* Ge1 N1 Ta3 [Cmcm, no. 63], (1 3 0) face, terminated by Ge over Ta: r2SCAN meta-GGA Δz of surface Ge (positive away from the slab center) 0.15 angstrom
* rock-salt thulium monoarsenide, (1 1 1) face, terminated by a half layer of Tm over As: r2SCAN meta-GGA Δz of surface Tm (positive away from the slab center) -0.47 angstrom
* Ba2 Ga3 Pd2 [C2/m, no. 12], (0 0 1) face, terminated by Ga over Ba: r2SCAN meta-GGA Δz of surface Ga (positive away from the slab center) -0.53 angstrom
* As2 Ca1 Ga2 [R-3m, no. 166], (10-11) face, terminated by a half layer of Ca over As: r2SCAN meta-GGA Δz of surface Ca (positive away from the slab center) -0.15 angstrom
* monoclinic copper(II) niobate [P2_1/c, no. 14], (0 1 1) face, terminated by O over O, Nb, O, NbO, 2 O, O and Nb: r2SCAN meta-GGA Δz of surface O (positive away from the slab center) 0.16 angstrom
* SrGeS3 [C2/m], (11-1) surface, ending in S over S and GeS: r2SCAN+rVV10 Δz of surface S (positive away from the slab center) 0.02 angstrom
* SO3 [P21/c], (001) surface, ending in O over O and SO: r2SCAN+rVV10 Δz of surface O (positive away from the slab center) 0.02 angstrom
* double perovskite Sr2CaIrO6, (1 0 -1) face, terminated by O over O and O: r2SCAN meta-GGA Δz of surface O (positive away from the slab center) -0.31 angstrom
* Gd1 O6 Sb1 Sr2 [P2_1/c, no. 14], (1 0 -1) face, terminated by O over O and O: r2SCAN meta-GGA Δz of surface O (positive away from the slab center) -0.38 angstrom
* Co1 Nb1 Ru1 Zn1 [F-43m, no. 216], (1 1 0) face, terminated by Co1 Nb1 Ru1 Zn1 over Co1 Nb1 Ru1 Zn1: r2SCAN meta-GGA Δz of surface Nb (positive away from the slab center) -0.05 angstrom, Δz of surface Co (positive away from the slab center) -0.08 angstrom, Δz of surface Ru (positive away from the slab center) -0.02 angstrom, Δz of surface Zn (positive away from the slab center) 0.18 angstrom
* Cd1 Ho1 [Pm-3m, no. 221], (1 1 1) face, terminated by a half layer of Cd over Ho: r2SCAN meta-GGA Δz of surface Cd (positive away from the slab center) -0.28 angstrom
* Al2 Ge1 Se1 [I-42d, no. 122], (1 0 1) face, terminated by a half layer of Al over Se: r2SCAN meta-GGA Δz of surface Al (positive away from the slab center) -0.69 angstrom
* C5 Sc1 Ta4 [R-3m, no. 166], (10-110) face, terminated by C5 Sc1 Ta4 over C5 Sc1 Ta4: r2SCAN meta-GGA Δz of surface C (positive away from the slab center) 0.03 angstrom, Δz of surface Ta (positive away from the slab center) -0.15 angstrom, Δz of surface Sc (positive away from the slab center) 0.04 angstrom
* barium tritelluride (BaTe3) [P-42_1m, no. 113], (2 0 1) face, terminated by a half layer of Ba over 3 Te: r2SCAN+rVV10 Δz of surface Ba (positive away from the slab center) -0.31 angstrom
* lanthanum hexaboride (LaB6) [Pm-3m, no. 221], (1 1 0) face, terminated by a half layer of LaB2 over 2 B: r2SCAN meta-GGA Δz of surface La (positive away from the slab center) -0.25 angstrom, Δz of surface B (positive away from the slab center) -0.07 angstrom
* La2 O4 [C2/m, no. 12], (1 1 -1) face, terminated by O over O and La: r2SCAN meta-GGA Δz of surface O (positive away from the slab center) -0.19 angstrom
* Mn2 Si2 U1 [I4/mmm, no. 139], (0 0 1) face, terminated by a half layer of U over Si: r2SCAN meta-GGA Δz of surface U (positive away from the slab center) -0.36 angstrom
* CrBr2 [C2/m], (001) surface, ending in Br over Cr: r2SCAN+U+rVV10 Δz of surface Br (positive away from the slab center) 0.02 angstrom
* F5 Pd1 Zn1 [C2/c, no. 15], (1 1 -1) face, terminated by Zn over 2 F: r2SCAN meta-GGA Δz of surface Zn (positive away from the slab center) -0.80 angstrom
* In5 Y3 [Cmcm, no. 63], (1 1 0) face, terminated by In over Y: r2SCAN meta-GGA Δz of surface In (positive away from the slab center) -0.13 angstrom
* CoIrP [F-43m], (110) surface, ending in CoIrP over CoIrP: r2SCAN meta-GGA Δz of surface Co (positive away from the slab center) -0.08 angstrom, Δz of surface Ir (positive away from the slab center) -0.06 angstrom, Δz of surface P (positive away from the slab center) -0.01 angstrom
* Ga1 Zr5 [Cmmm, no. 65], (0 1 0) face, terminated by 2 Zr over ZrGa: r2SCAN meta-GGA Δz of surface Zr (positive away from the slab center) -0.10 angstrom
* Fe3Co4Ge [P4/mmm], (101) surface, ending in half a plane of FeGe over 2 Co: r2SCAN meta-GGA Δz of surface Fe (positive away from the slab center) -0.14 angstrom, Δz of surface Ge (positive away from the slab center) -0.15 angstrom
* As1 Ni1 Se1 [P2_13, no. 198], (1 0 0) face, terminated by AsSe over 2 Ni: r2SCAN meta-GGA Δz of surface Se (positive away from the slab center) 0.03 angstrom, Δz of surface As (positive away from the slab center) -0.01 angstrom